formula & symmetry & system & functional & remark & result \\
\hline
monoclinic ordered MgSe0.75Te0.25 & Cm & - & PBEsol & - & Hill-averaged shear modulus GH 13.34 GPa; Young's modulus (Voigt–Reuss–Hill average) 36.34 GPa; frequency of the highest optical mode at Γ in the computed cell 302.7 cm⁻¹; VRH Poisson's ratio 0.361; longitudinal acoustic velocity (polycrystalline average) 4.227 km s⁻¹; transverse acoustic velocity vT in polycrystalline form 1.968 km s⁻¹ \\
MgRhNi2C & P4/mmm & - & PET-OMat-S (machine-learned potential) & - & Hill-averaged shear modulus GH 69.21 GPa; Young's modulus (Voigt–Reuss–Hill average) 184.1 GPa; elastic stiffness c11 291.7 GPa; elastic stiffness c12 116.1 GPa; elastic stiffness c13 111.7 GPa; elastic stiffness c33 374.4 GPa \\
tetragonal ordered Cd0.4Hg0.4Zn0.2S & I-4m2 & -0.5% biaxial strain in the (001) plane & PET-OMat-S (machine-learned potential) & - & lowest q = 0 optical phonon frequency ν_opt (minus sign if imaginary) 26.90 cm⁻¹ \\
cubic Ni4MnGe3 & Im-3m & - & HSE06 & not the ground state & calculated bandgap 0.00 eV \\